Within MS-PBEl, the Pd2AuSn4 (0001) surface (space group R-3m, #166) (9.2 Å film) is found to have a workfunction of 3.95 eV.

Within SOGGA, a (010)-oriented film of Sc3Sb2Te (about 12 Å thick ({110} on the underlying cubic axes), with Bi for the outermost Sb) is found to have a workfunction of 3.96 eV.

the NiCu2Al (100) surface (space group I4/mmm, #139) (3.5 Å film) was studied in HSE06 (remark: doubtful), where its workfunction equals 4.45 eV.

Within r²SCAN+rVV10, the MgSc3In2 (110) surface (space group P4/mmm, #123) (7.5 Å film) is found to have a workfunction of 4.08 eV.

The (110) surface of Sc4PdGa3 (space group P4/mmm) (9.4 Å film) was studied in r2SCAN, where its workfunction equals 3.87 eV.

Within HISS, the (100) surface of Pt2Ni2Cu5Al (space group C2) (6.3 Å film) is found to have a workfunction of 4.93 eV.

the YNi6Ge6 (10-11) surface (space group P6/mmm, #191) (3.8 Å film) was studied in HISS, where its workfunction equals 4.44 eV.

Within vdW-DF3-opt1, the TaWMo2P4 (11-20) surface (space group P3m1, #156) (4.8 Å film) is found to have a workfunction of 4.79 eV.

Within r2SCAN, the (010) surface of YWO4 (space group Cmmm) (10.3 Å film) is found to have a workfunction of 3.70 eV.

the MgZr3Pt2PdAl2 (110) surface (space group Amm2, #38) (5.2 Å film) was studied in r2SCAN, where its workfunction equals 3.71 eV.

The (100) surface of LaPtGa2Al (space group Imm2) (17.0 Å film) was studied in HSE06, where its workfunction equals 4.05 eV.

the Zr4CrZn3 (110) surface (space group P4/mmm, #123) (6.9 Å film) was studied in HISS (remark: doubtful), where its workfunction equals 4.10 eV.

Within PBEsol, a (10-10)-oriented film of Hf2Mn3Fe (about 12 Å thick (on the ordered crystal's own axes), with Ti for the outermost Mn) is found to have a workfunction of 3.73 eV.

Within PBEsol, the TaPd (110) surface (space group P4/nmm, #129) (11.6 Å film) is found to have a workfunction of 4.68 eV.

Within EV93, the (100) surface of Pd8GaTe2 (space group P-1) (8.1 Å film) (remark: doubtful: the cells may differ in a second way, such as a distortion that only some of them made, so their differences needn't come from the stated change) is found to have a workfunction of 4.14 eV.

Within PBEsol, the (100) surface of Np2Ni2In (space group P4/mbm) (10.5 Å film) (remark: not the ground state) is found to have a workfunction of 3.22 eV.